MnNiTe2O8 (space group P-3m1, No. 164), with the lattice vectors of MnNiSe2O8 by DFT-PBEsol => theoretical VBM–CBM gap 0.0 eV
CdCl3 (space group C2) by DFT-HSE06 => theoretical VBM–CBM gap 4.1 eV
ThCr2Si2-type BaRh2As2 (space group I4/mmm, No. 139), under uniaxial strain of -1% in the [001] direction by DFT (LDA) => theoretical VBM–CBM gap 0.0 eV
HfTi2Ta2N5 (space group R-3m, No. 166) by DFT-HSE06 => theoretical VBM–CBM gap 0.0 eV